First-principles data

rutile (TiO2) by Buckingham (force field) -> E − E_anatase -101.1 meV atom⁻¹